Calculated properties

Cu on the B site in zinc-blende BN (charge +1, spin 3/2, about Td symmetry, nucleus: B with 4 N at 1.55 to 1.57 Å, 4.44 Å from the atom with the most spin, mean of 12 alike) was studied in PBEsol on HSE06 geometries, where its isotropic ¹¹B hyperfine coupling constant equals -0.65 MHz, its b(¹¹B) (A∥ = a + 2b) equals 0.25 MHz, its C_Q(¹¹B) equals -0.12 MHz and its spin density integrated over the atom's Voronoi cell equals -0.001 electrons.